Simulation summary

- Ge (space group Fd-3m, #227), periodically ordered alloy containing 1 Si_Ge per 16 Ge lattice sites, neutral Ge15Si cell of symmetry R3m, in tension along [111], other stresses relaxed: DFT (r2SCAN) volume change at 15% tensile strain 12.2 %, volume change at 17.5% tensile strain 14.2 %, volume change at 20% tensile strain 16.4 %
- AlN (space group P63mc, #186), periodically ordered alloy containing 1 C_Al per 8 Al lattice sites, wurtzite structure, neutral Al7CN8 cell of symmetry Cm, in tension along [0001], other stresses relaxed: DFT (r2SCAN) (remark: the cell distorts with no load, and only one orientation of that was followed) volume change at 12.8% tensile strain 8.7 %, volume change at 13.1% tensile strain 8.9 %, volume change at 13.4% tensile strain 9.2 %, volume change at 13.8% tensile strain 9.6 %
- AlNi3 (space group Pm-3m, #221), L12 structure, in tension along [100], other stresses relaxed: DFT-PBEsol (remark: past the first instability in PBEsol) volume change at 12.5% tensile strain 4.6 %, volume change at 15% tensile strain 5.9 %, volume change at 17.5% tensile strain 7.3 %, volume change at 20% tensile strain 8.9 %, volume change at 22.5% tensile strain 10.4 %, volume change at 25% tensile strain 12.0 %
- Sn (space group I41/amd, #141), white-tin-type structure, in tension along [001], other stresses relaxed: DFT (r2SCAN) (remark: past the first instability in r2SCAN) volume change at 20% tensile strain 9.4 %
- NaCl (space group Fm-3m), in shear on (110) along [1-10], other stresses relaxed: DFT (r2SCAN) (remark: past the first instability in r2SCAN) ΔV/V0 at shear strain γ = 14.9% 4.1 %, ΔV/V0 at shear strain γ = 15.8% 4.5 %, ΔV/V0 at shear strain γ = 16.6% 5.0 %, ΔV/V0 at shear strain γ = 17.5% 5.5 %, ΔV/V0 at shear strain γ = 18.4% 6.0 %, ΔV/V0 at shear strain γ = 19.2% 6.5 %
- SnO2 (space group P42/mnm), rutile-type structure, in shear on (110) along [001], other stresses relaxed: DFT (r2SCAN) ΔV/V0 at shear strain γ = 1.4% 0.0 %, ΔV/V0 at shear strain γ = 3.5% 0.0 %, ΔV/V0 at shear strain γ = 7% 0.2 %, ΔV/V0 at shear strain γ = 10.5% 0.4 %, ΔV/V0 at shear strain γ = 14% 0.6 %, ΔV/V0 at shear strain γ = 17.5% 1.0 %
- BeCu (space group Pm-3m, #221), in shear on (110) along [1-11], other stresses relaxed: DFT (r2SCAN) (remark: the structure may change to another form before the highest stress) ΔV/V0 at shear strain γ = 20.1% 1.1 %, ΔV/V0 at shear strain γ = 21% 1.2 %, ΔV/V0 at shear strain γ = 24.5% 1.5 %, ΔV/V0 at shear strain γ = 26.2% 1.7 %, ΔV/V0 at shear strain γ = 28% 1.8 %
- VSi2 (space group P6222, #180), C40 structure, in tension along [10-10], other stresses relaxed: DFT (r2SCAN) volume change at 1% tensile strain 0.7 %, volume change at 2.5% tensile strain 1.8 %, volume change at 5% tensile strain 3.6 %, volume change at 7.5% tensile strain 5.4 %, volume change at 10% tensile strain 7.1 %, volume change at 12.5% tensile strain 8.8 %
- AlSb (space group F-43m, #216), in tension along [100], other stresses relaxed: DFT (r2SCAN) volume change at 15% tensile strain 6.9 %, volume change at 17.5% tensile strain 8.4 %, volume change at 20% tensile strain 10.1 %, volume change at 22.5% tensile strain 11.8 %, volume change at 25% tensile strain 13.3 %, volume change at 27.5% tensile strain 14.9 %
- MoP (space group P-6m2, #187), WC-type structure, in shear on (0001) along [1-100], other stresses relaxed: DFT (r2SCAN) ΔV/V0 at shear strain γ = 1.4% 0.0 %, ΔV/V0 at shear strain γ = 3.5% 0.1 %, ΔV/V0 at shear strain γ = 7% 0.4 %, ΔV/V0 at shear strain γ = 10.5% 1.0 %, ΔV/V0 at shear strain γ = 14% 1.7 %, ΔV/V0 at shear strain γ = 17.5% 2.6 %
- AlAs (space group F-43m, #216), in shear on (110) along [001], other stresses relaxed: DFT (r2SCAN) ΔV/V0 at shear strain γ = 21% 0.3 %, ΔV/V0 at shear strain γ = 24.5% 0.7 %, ΔV/V0 at shear strain γ = 28% 1.0 %, ΔV/V0 at shear strain γ = 28.9% 0.7 %, ΔV/V0 at shear strain γ = 29.8% 0.3 %
- ZrO2 (space group P42/nmc, #137), tetragonal structure, in tension along [110], other stresses relaxed: DFT (r2SCAN) volume change at 1% tensile strain 0.6 %, volume change at 2.5% tensile strain 1.6 %
- TiN (space group Fm-3m, #225), under a constant hydrostatic pressure of 8 GPa, in tension along [111], other stresses relaxed, stress and strain counted from the hydrostatic state: DFT (r2SCAN) (remark: past the first instability in r2SCAN) volume change at 17.5% tensile strain 9.9 %
- NiAl (space group Pm-3m), under a constant hydrostatic pressure of 4 GPa, in shear on (110) along [001], other stresses relaxed, stress and strain counted from the hydrostatic state: DFT (r2SCAN) ΔV/V0 at shear strain γ = 1.4% 0.0 %, ΔV/V0 at shear strain γ = 3.5% 0.1 %, ΔV/V0 at shear strain γ = 7% 0.4 %, ΔV/V0 at shear strain γ = 10.5% 0.8 %, ΔV/V0 at shear strain γ = 14% 1.4 %, ΔV/V0 at shear strain γ = 17.5% 2.1 %
- TiSi2 (space group Fddd, #70), C54 structure, axes b < a < c, in uniaxial strain normal to (010), lateral lattice held: DFT (r2SCAN) volume change at 1.2% tensile strain 1.2 %, volume change at 3% tensile strain 3.0 %, volume change at 6% tensile strain 6.0 %, volume change at 9% tensile strain 9.0 %, volume change at 12% tensile strain 12.0 %, volume change at 15% tensile strain 15.0 %
- BeTe (space group F-43m, #216), in tension along [110], other stresses relaxed: DFT (r2SCAN) volume change at 15% tensile strain 7.7 %, volume change at 17.5% tensile strain 8.8 %, volume change at 20% tensile strain 9.8 %, volume change at 22.5% tensile strain 10.8 %, volume change at 25% tensile strain 11.8 %, volume change at 27.5% tensile strain 12.7 %
- NbN (space group Fm-3m, #225), in hydrostatic tension: DFT (r2SCAN) (remark: in r2SCAN the structure is unstable, or nearly so, even before it's strained) dilatation (V − V0)/V0 at mean linear strain εm = 12% 40.5 %, dilatation (V − V0)/V0 at mean linear strain εm = 14% 48.2 %, dilatation (V − V0)/V0 at mean linear strain εm = 16% 56.1 %, dilatation (V − V0)/V0 at mean linear strain εm = 18% 64.3 %, dilatation (V − V0)/V0 at mean linear strain εm = 20% 72.8 %
- W (space group Im-3m, #229), periodically ordered alloy containing 1 La_W per 16 W lattice sites, neutral W15La cell of symmetry Pm-3m, in tension along [100], other stresses relaxed: DFT (r2SCAN) volume change at 1% tensile strain 0.5 %, volume change at 2.5% tensile strain 1.2 %, volume change at 5% tensile strain 2.4 %, volume change at 7.5% tensile strain 3.4 %, volume change at 10% tensile strain 4.4 %, volume change at 12.5% tensile strain 5.1 %
- ScAl3 (space group Pm-3m, #221), L12 structure, in shear on (001) along [100], other stresses relaxed: DFT (r2SCAN) (remark: past the first instability in r2SCAN) ΔV/V0 at shear strain γ = 24.5% 5.5 %, ΔV/V0 at shear strain γ = 28% 6.6 %, ΔV/V0 at shear strain γ = 29.8% 7.0 %